Computed values

Task: estimate the vdW-DF-C09 result for Y4Ir2Pd [R-3m].
Answer: DOS within ~0.4 eV of E_F 0.531 states/eV per atom

Q: What does r2SCAN+SOC give for a neutral Ta-on-Se antisite defect in TaNb4Se2S2 [#12] (supercell of 27 atoms)?
A: The DOS within ~0.4 eV of E_F is 0.517 states/eV per atom.

Q: What does OFR2 give for As substituting for Ge in CaYPd5Ge2 [P4/mmm] (1 in 8)?
A: The DOS within ~0.4 eV of E_F is 0.461 states/eV per atom.

Q: What does hybrid DFT (HSE06) give for SrIr6SiAs3 [#187]?
A: The DOS within ~0.4 eV of E_F is 0.304 states/eV per atom.